Zr₄AgCu (P4/mmm); HSE06 hybrid DFT; N(E) within ~0.2 eV of EF: 0.479 states/eV per atom
Cd2STe (Cm); DFT-LDA (remark: doubtful: it relaxed to a cell whose proportions differ from the given one's by over 8%); N(E) within ~0.2 eV of EF: 0.272 states/eV per atom; Fermi-surface average of vF: 5.362 10⁵ m/s
Hf₆CNO (P312), under uniaxial strain of -3% in the [1-100] direction; DFT (PBEsol); N(E) within ~0.2 eV of EF: 0.669 states/eV per atom; energy relative to the unstrained structure: 12.01 meV/atom; applied uniaxial stress (σ > 0 for tension): -8.232 GPa
ErZrTi2P2 (I4mm); HSE06 hybrid DFT; N(E) within ~0.2 eV of EF: 0.892 states/eV per atom; spin polarization ratio near the Fermi energy: -65.01 %; highest spin magnetic moment among all atomic sites: 2.646 μB
Sc₂Te (I4/mmm), +1.5% isotropic strain within the (001) plane; r2SCAN+SOC; N(E) within ~0.2 eV of EF: 0.971 states/eV per atom; energy relative to the unstrained structure: 3.911 meV/atom; average in-plane stress (tensile positive): 1.835 GPa
PdCu₂In (P4/mmm); TASK; N(E) within ~0.2 eV of EF: 0.340 states/eV per atom; Fermi-surface average of vF: 8.412 10⁵ m/s
L12 Pt3Ag (Pm-3m), -1.6% uniaxial strain along [001]; r2SCAN meta-GGA (remark: doubtful); N(E) within ~0.2 eV of EF: 0.877 states/eV per atom
Sr3ZnO (Pm-3m); rMS-RPBEl; N(E) within ~0.2 eV of EF: 0.825 states/eV per atom
In₃Al₂N₃Sb₂ (R3m); HISS; N(E) within ~0.2 eV of EF: 0.137 states/eV per atom
RuWO₅ (I4mm); HSE06 hybrid DFT; N(E) within ~0.2 eV of EF: 0.178 states/eV per atom; spin polarization ratio near the Fermi energy: -99.86 %; highest spin magnetic moment among all atomic sites: 1.134 μB
NbPd₂ (Immm), -3% biaxial strain parallel to (100), zero out-of-plane strain; rVV10; N(E) within ~0.2 eV of EF: 0.619 states/eV per atom; Fermi-surface average of vF: 5.124 10⁵ m/s; energy relative to the unstrained structure: 45.24 meV/atom; average in-plane stress (tensile positive): -15.82 GPa
HgRh₂NiC (P4/mmm); DFT-LDA; N(E) within ~0.2 eV of EF: 0.315 states/eV per atom
YAuInAl₄ (P4/mmm), keeping the YRhInAl₄ lattice; r2SCAN+SOC; N(E) within ~0.2 eV of EF: 0.250 states/eV per atom
Y₄ZnAl₃ (P4/mmm); DFT (PBEsol); N(E) within ~0.2 eV of EF: 0.483 states/eV per atom; polycrystalline shear modulus in the Voigt-Reuss-Hill approximation: 41.35 GPa; polycrystalline Young's modulus (Hill): 103.3 GPa; elastic stiffness coefficient c11: 142.9 GPa; elastic stiffness coefficient c12: 6.16 GPa; elastic stiffness coefficient c13: 55.82 GPa
LaYMn₂Fe₂P₄ (C222); r2SCAN meta-GGA; N(E) within ~0.2 eV of EF: 0.573 states/eV per atom
Cu₂Si (R-3m); WC; N(E) within ~0.2 eV of EF: 0.260 states/eV per atom